HSE06+D3 run on monoclinic Hf2S8TiZr in Pm (remark: doubtful: the cell and its end members may not have kept one structure) finished: mixing enthalpy with respect to P2/m HfZrS4 and P2/m HfTiS4 = 7.755 meV per atom